{"formula": "non-crystalline 54.3TiO2·23.4WO3·16SiO2·6.4Nb2O5", "xc": "r2SCAN+rVV10", "remark": "a learned potential made the glass", "density [g/cm³]": 4.459, "Young's modulus [GPa]": 83.0, "mean coordination of the cations": 5.14, "mean bond length [Å]": 1.863, "formation energy [eV/atom]": -2.89}
{"formula": "non-crystalline Si0.58B0.42O1.392N0.265", "xc": "r2SCAN+rVV10", "remark": "a learned potential made the glass", "density [g/cm³]": 2.239, "Young's modulus [GPa]": 68.4, "mean coordination of the cations": 3.56, "mean bond length [Å]": 1.555, "formation energy [eV/atom]": -2.44}
{"formula": "amorphous Zn38Ti5Te57 oxide", "xc": "r2SCAN+rVV10", "remark": "a learned potential made the glass", "density [g/cm³]": 5.429, "Young's modulus [GPa]": 53.2, "mean coordination of the cations": 4.19, "mean bond length [Å]": 1.962, "formation energy [eV/atom]": -1.38}
{"formula": "non-crystalline Sb5Se11S84", "xc": "r2SCAN+rVV10", "remark": "a learned potential made the glass", "density [g/cm³]": 2.455, "Young's modulus [GPa]": 8.32, "mean coordination": 2.07, "mean bond length [Å]": 2.158, "formation energy [eV/atom]": 0.0706}
{"formula": "non-crystalline 51Al2O3·49Ta2O5", "xc": "r2SCAN+rVV10", "remark": "a learned potential made the glass", "density [g/cm³]": 5.837, "Young's modulus [GPa]": 108, "mean coordination of the cations": 5.09, "mean bond length [Å]": 1.893, "formation energy [eV/atom]": -3.09}
{"formula": "non-crystalline Zr0.7Y0.21Hf0.09O1.676N0.146", "xc": "r2SCAN+rVV10", "remark": "a learned potential made the glass", "density [g/cm³]": 5.845, "Young's modulus [GPa]": 128, "mean coordination of the cations": 6.39, "mean bond length [Å]": 2.171, "formation energy [eV/atom]": -3.54}
{"formula": "amorphous Sb40Te39Se21", "xc": "r2SCAN+rVV10", "remark": "a learned potential made the glass", "density [g/cm³]": 5.664, "Young's modulus [GPa]": 19.8, "mean coordination": 2.62, "mean bond length [Å]": 2.810, "formation energy [eV/atom]": -0.0713}
{"formula": "a-Fe46Co38B16", "xc": "r²SCAN", "remark": "a learned potential made the glass", "density [g/cm³]": 7.849, "mean coordination": 12.4, "mean bond length [Å]": 2.476, "formation energy [eV/atom]": 0.0207}
{"formula": "non-crystalline 49.6Ta2O5·18.5Y2O3·31.9SiO2", "xc": "r2SCAN+rVV10", "remark": "a learned potential made the glass", "density [g/cm³]": 6.095, "Young's modulus [GPa]": 77.7, "mean coordination of the cations": 5.42, "mean bond length [Å]": 2.001, "formation energy [eV/atom]": -3.18}
{"formula": "a-Ti57W43", "xc": "r²SCAN", "remark": "a learned potential made the glass", "density [g/cm³]": 10.57, "mean coordination": 12.7, "mean bond length [Å]": 2.898, "formation energy [eV/atom]": 0.191}
{"formula": "non-crystalline 40.9Al2O3·48.5HfO2·10.6Ta2O5", "xc": "r2SCAN+rVV10", "remark": "a learned potential made the glass", "density [g/cm³]": 6.312, "Young's modulus [GPa]": 143, "mean coordination of the cations": 5.34, "mean bond length [Å]": 1.950, "formation energy [eV/atom]": -3.34}
{"formula": "non-crystalline Ge20Te58S22", "xc": "r2SCAN+rVV10", "remark": "a learned potential made the glass", "density [g/cm³]": 4.802, "Young's modulus [GPa]": 20.0, "mean coordination": 2.48, "mean bond length [Å]": 2.555, "formation energy [eV/atom]": -0.0418}
{"formula": "amorphous Ge49Se27Te24", "xc": "r2SCAN+rVV10", "remark": "a learned potential made the glass", "density [g/cm³]": 5.172, "Young's modulus [GPa]": 28.6, "mean coordination": 2.99, "mean bond length [Å]": 2.607, "formation energy [eV/atom]": -0.0314}
{"formula": "amorphous Al75Hf10Zr10Si5 oxide", "xc": "r2SCAN+rVV10", "remark": "a learned potential made the glass", "density [g/cm³]": 4.142, "Young's modulus [GPa]": 149, "mean coordination of the cations": 4.85, "mean bond length [Å]": 1.880, "formation energy [eV/atom]": -3.31}
{"formula": "amorphous Sn53Zn47 oxide", "xc": "r2SCAN+rVV10", "remark": "a learned potential made the glass", "density [g/cm³]": 6.201, "Young's modulus [GPa]": 110, "mean coordination of the cations": 5.16, "mean bond length [Å]": 2.037, "formation energy [eV/atom]": -1.69}
{"formula": "amorphous In62Zn22Sn16 oxide", "xc": "r2SCAN+rVV10", "remark": "a learned potential made the glass", "density [g/cm³]": 6.685, "Young's modulus [GPa]": 113, "mean coordination of the cations": 5.44, "mean bond length [Å]": 2.120, "formation energy [eV/atom]": -1.75}